Simulation summary

Zr<sub>2</sub>SiN<sub>3</sub> (space group P-3m1) was studied in MACE-MPA-0 (machine-learned potential), where its compression modulus equals 243 GPa. ordered SrHf<sub>0.5</sub>Zr<sub>0.5</sub>O<sub>3</sub> (space group I4/m) (-3% biaxial strain in the (110) plane) was studied in GGA-PBE, where its strain energy equals 30.55 meV per atom and its average of the two in-plane principal stresses (tension taken as positive) equals -12.01 GPa.